Calculated properties

Hf4Ni3Ir (space group Pm) by r2SCAN -> formation energy -0.63 eV per atom
YAuSnTe3 (space group No. 63) by r2SCAN+rVV10 -> formation energy -0.74 eV per atom
CaMg5Rh6 (space group No. 71) by r2SCAN -> formation energy -0.40 eV per atom
ScZrSnC (space group No. 164) by r2SCAN -> formation energy -0.83 eV per atom
Zr3In (space group No. 139) by r2SCAN -> formation energy -0.28 eV per atom
Rb2Mg5P4 (space group No. 63) by r2SCAN -> formation energy -0.81 eV per atom
Ca2NiP2 (space group No. 12) by r2SCAN -> formation energy -1.09 eV per atom
CsLiWO4 (caesium lithium tungstate) (space group No. 9) by r2SCAN -> formation energy -2.42 eV per atom
LiLaNp2O8 (space group No. 65) by r2SCAN+U -> formation energy -3.01 eV per atom
NH4Ge3O4(BO4) (space group No. 2) by r2SCAN -> formation energy -1.52 eV per atom
Au2GaTe3 (space group No. 9) by r2SCAN+rVV10 -> formation energy -0.13 eV per atom
Pd3PtAu4 (space group I4/mmm) by r2SCAN -> formation energy -0.05 eV per atom
Sc4Ag3Ga2 (space group No. 12) by r2SCAN -> formation energy -0.37 eV per atom
C28H14I2N4S12 (space group No. 2) by r2SCAN+rVV10 -> formation energy 0.22 eV per atom
SrLa2Cu2O6 (space group I4/mmm) by r2SCAN+U -> formation energy -2.59 eV per atom
C14H28N2O8 (space group No. 2) by r2SCAN+rVV10 -> formation energy -0.48 eV per atom